Simulation summary

* La2InSn3Al4 (Amm2): rMS-RPBEl (remark: doubtful) mean density of states in a window of roughly ±0.2 eV centred on E_F 0.540 states/eV per atom
* MgPb₅ intermetallic (P6̄2m, no. 189): WC mean density of states in a window of roughly ±0.2 eV centred on E_F 0.541 states/eV per atom
* Y2Ni2Te (P-6m2), -1% biaxial strain in the (0001) plane: revTPSS mean density of states in a window of roughly ±0.2 eV centred on E_F 1.161 states/eV per atom
* Mg2TiCu (I4/mmm), on the lattice of Mg2ZrCu: LDA mean density of states in a window of roughly ±0.2 eV centred on E_F 0.669 states/eV per atom
* NbRuIrCo intermetallic (Pmmm, no. 47), 1.5 GPa: PBEsol mean density of states in a window of roughly ±0.2 eV centred on E_F 0.835 states/eV per atom, average Fermi velocity 4.148 10⁵ m/s
* CSi₇Sn₂ (R3m, no. 160): r²SCAN mean density of states in a window of roughly ±0.2 eV centred on E_F 0.093 states/eV per atom
* TaRuIrAl intermetallic (Pmmm, no. 47): r²SCAN mean density of states in a window of roughly ±0.2 eV centred on E_F 0.443 states/eV per atom, average Fermi velocity 5.132 10⁵ m/s, ħω_p (directional average) 4.850 eV, orientation-averaged ρλ product 12.32 10⁻¹⁶ Ω m²
* NbNi2Al (P4/mmm), on the lattice of NbPd2Al: WC mean density of states in a window of roughly ±0.2 eV centred on E_F 0.870 states/eV per atom, average Fermi velocity 3.527 10⁵ m/s
* MnCoNiMg intermetallic (F4̄3m, no. 216): WC mean density of states in a window of roughly ±0.2 eV centred on E_F 0.521 states/eV per atom, average Fermi velocity 1.728 10⁵ m/s, spin polarization around the Fermi energy 59.63 %, largest local spin magnetic moment μ_spin 2.792 Bohr magnetons
* Lu₂RuNi₃ intermetallic (R3̄m, no. 166), (101̄0)-plane biaxial strain: -3.6%: TM mean density of states in a window of roughly ±0.2 eV centred on E_F 0.928 states/eV per atom
* AsBaMn₂Sb (I4mm, no. 107): LDA (remark: not the ground state) mean density of states in a window of roughly ±0.2 eV centred on E_F 0.789 states/eV per atom, spin polarization around the Fermi energy -16.72 %, largest local spin magnetic moment μ_spin 1.911 Bohr magnetons
* niobium titanium nitride NbTiN (P31m, no. 157), in the unit cell of NbVN: HSE06 mean density of states in a window of roughly ±0.2 eV centred on E_F 0.236 states/eV per atom
* NbNi₅ intermetallic (F4̄3m, no. 216), 6 GPa: r²SCAN+rVV10 mean density of states in a window of roughly ±0.2 eV centred on E_F 0.696 states/eV per atom
* SrCaPt₃Zn intermetallic (R3m, no. 160), 20 GPa: PBEsol mean density of states in a window of roughly ±0.2 eV centred on E_F 0.248 states/eV per atom
* LuNi₄Ga intermetallic (F4̄3m, no. 216): optB88-vdW mean density of states in a window of roughly ±0.2 eV centred on E_F 0.745 states/eV per atom
* hafnium zinc aluminum nitride Hf₄ZnAlN₂ (P6̄m2, no. 187): LDA mean density of states in a window of roughly ±0.2 eV centred on E_F 0.305 states/eV per atom